First-principles data

We ran Stillinger-Weber (force field) on HgCdSSe [P3m1] (-3% biaxial strain in the (0001) plane) and found that its lowest optical phonon at the zone centre (negative if imaginary) is 64.84 cm⁻¹.

We ran DFT-PBE on HfSnO4 [F-43m] and found that its lowest optical phonon at the zone centre (negative if imaginary) is 11.36 cm⁻¹, its mean electronic relative permittivity is 2.288, its long-wavelength refractive index (mean over directions) is 1.513 and its birefringence (extraordinary less ordinary index) is 0.000.

We ran DFT-PBE on Sc3In2N5 [I4/mmm] and found that its lowest optical phonon at the zone centre (negative if imaginary) is 94.76 cm⁻¹.

When Nb5HfN6 [P-31m] is calculated with MACE-MPA-0 (machine-learned potential), the lowest optical phonon at the zone centre (negative if imaginary) is 121.0 cm⁻¹.

When Ti4LaBa2LiO12 [I4/mmm] is calculated with DFT (LDA), the lowest optical phonon at the zone centre (negative if imaginary) is -200.8 cm⁻¹.

We ran MACE-MPA-0 (machine-learned potential) on TaNbP2 [Imm2] (-1% uniaxial strain along [010]) and found that its lowest optical phonon at the zone centre (negative if imaginary) is 122.2 cm⁻¹.

We ran DFT-r2SCAN on Sr3V2O8 [R-3m] and found that its lowest optical phonon at the zone centre (negative if imaginary) is -67.58 cm⁻¹, its mean electronic relative permittivity is 3.590, its long-wavelength refractive index (mean over directions) is 1.895 and its birefringence (extraordinary less ordinary index) is 0.012.

When FeNdS3 [Pm-3m] is calculated with PET-OMat-S (machine-learned potential), the lowest optical phonon at the zone centre (negative if imaginary) is -144.4 cm⁻¹.

We ran DFT-PBE on YLuO3 [P3m1] (on the lattice of LaYO3) and found that its lowest optical phonon at the zone centre (negative if imaginary) is 58.62 cm⁻¹, its mean electronic relative permittivity is 4.369, its long-wavelength refractive index (mean over directions) is 2.090 and its birefringence (extraordinary less ordinary index) is -0.022.

When HZO (HfZrO4) [P-4m2] (+1% biaxial strain in the (001) plane) is calculated with DFT-PBEsol, the lowest optical phonon at the zone centre (negative if imaginary) is 72.49 cm⁻¹ and the mean electronic relative permittivity is 5.378.

When Al2Cu2CoTi [Amm2] is calculated with PET-OMat-S (machine-learned potential), the lowest optical phonon at the zone centre (negative if imaginary) is 86.49 cm⁻¹.

When V2Li3SbO6 [C2/m] is calculated with MACE-MPA-0 (machine-learned potential), the lowest optical phonon at the zone centre (negative if imaginary) is -128.8 cm⁻¹.